Computed values

[DFT-PBE] As2Ga3N (100) [Imm2, orthorhombic], 7.6 Å thick: surface formation energy = 0.5 J/m^2
[SCAN] MgTlY [P-62m, hexagonal]: average DOS within approximately ±0.4 eV of the Fermi level = 0.265 states/eV per atom
[DFT (LDA)] Al2AsP (11-20) [P3m1, trigonal], 3.9 Å thick: E_vac − E_CBM = 4.0 eV
[DFT-PBEsol] zinc-blende ZnSe [F-43m], (110) surface, 10.0 Å film: avg. NN distance rNN = 2.404 Å, film thickness t from the outermost nuclear positions = 8.308 Å, closest atom–atom distance = 2.378 Å
[MACE-MPA-0 (machine-learned potential)] CdO6Sn2Zn [R3, rhombohedral]: volume per atom = 13 Å³ per atom
[DFT (r2SCAN)] O4PSc (100) [I-4, tetragonal], 11.4 Å thick: calculated minimum direct band gap = 3.371 eV
[DFT-PBEsol] WMoN [I41md], (110) surface, 4.5 Å film: average DOS within approximately ±0.2 eV of the Fermi level = 0.970 states/eV per atom
[rVV10] orthorhombic GeSe, 2D sheet, layer count 4: hole effective mass (harmonic mean over directions) = 0.320 m₀